First-principles data

an extra He atom in amorphous MoN, in one cell, at the most stable site, with nearby atoms N 2.21, N 2.28, N 2.30, N 2.36, N 2.41, N 2.46, Mo 2.60, Mo 2.65, Mo 2.74, Mo 2.79, Mo 2.82, Mo 2.85, Mo 3.04 Å away, without zero-point energy | r²SCAN (remark: not checked against measurements; a learned potential made the glass) | lowest solution energy per atom vs. He gas: 1.03 eV
one additional B atom incorporated in an amorphous Ti37Al27C36 matrix, in one cell, at the most stable site, with nearby atoms C 1.63, Ti 2.32, Ti 2.35, Ti 2.36, Ti 2.38, Ti 2.43, Ti 2.48 Å away, without zero-point energy | r²SCAN (remark: not checked against measurements; a most stable site has a host atom moved to another place, and a lower one may have been missed; a learned potential made the glass) | heat of solution per atom at the most favorable site, relative to α-rhombohedral B: -1.03 eV
an extra C atom in amorphous Ru80P20, in one cell, at the most stable site, with nearby atoms Ru 2.06, Ru 2.07, Ru 2.07, Ru 2.11, Ru 2.19, Ru 2.20 Å away, without zero-point energy | r²SCAN (remark: not checked against measurements; a learned potential made the glass) | E_sol per atom at the most stable site, diamond reference: 0.37 eV
one additional C atom incorporated in an amorphous Ru37Ta37N26 matrix, in one cell, at the most stable site, with nearby atoms Ru 2.05, Ru 2.12, Ta 2.13, Ru 2.16, Ta 2.29, Ta 2.29 Å away, without zero-point energy | PBEsol on rescaled r2SCAN geometries (remark: not checked against measurements; a learned potential made the glass) | E_sol per atom at the most stable site, diamond reference: -0.35 eV
one additional N atom incorporated in an amorphous Ru70Ta30 matrix, in one cell, at the most stable site, with nearby atoms Ta 2.00, Ta 2.03, Ta 2.05, Ru 2.21, Ru 2.29 Å away, without zero-point energy | r²SCAN (remark: not checked against measurements; the glass itself settled at a site, which makes this unsure; a most stable site has a host atom moved to another place, and a lower one may have been missed; a learned potential made the glass) | solution energy per atom at the most stable site relative to N2 gas: -0.76 eV
one additional Cl atom incorporated in an amorphous W2C matrix, in one cell, at the most stable site, with nearby atoms W 2.36, W 2.36, W 2.44, W 2.50, C 2.63, W 2.88 Å away, without zero-point energy | PBEsol on rescaled r2SCAN geometries (remark: not checked against measurements; a site's energy may be too low, if the glass itself settled; a most stable site has a host atom moved to another place, and a lower one may have been missed; a learned potential made the glass) | solution energy per atom at the most stable site relative to Cl2 gas: 1.00 eV
one additional S atom incorporated in an amorphous Ru50Ta50 matrix, in one cell, at the most stable site, with nearby atoms Ru 2.33, Ru 2.39, Ta 2.44, Ta 2.46, Ta 2.48, Ru 2.50, Ta 2.76, Ru 2.82 Å away, without zero-point energy | RPBE on rescaled r2SCAN geometries (remark: not checked against measurements; a learned potential made the glass) | solution energy per atom at the most stable site relative to triplet S2 gas: -1.57 eV
one additional N atom incorporated in an amorphous Ta50N32O18 matrix, single structural model, most stable position, neighboring tantalum atoms at 1.98, 2.01, 2.10 and 2.16 Å, no zero-point correction | RPBE on rescaled r2SCAN geometries (remark: not checked against measurements; a site's energy may be too low, if the glass itself settled; a most stable site has a host atom moved to another place, and a lower one may have been missed; a learned potential made the glass) | solution energy per atom at the most stable site relative to N2 gas: -1.92 eV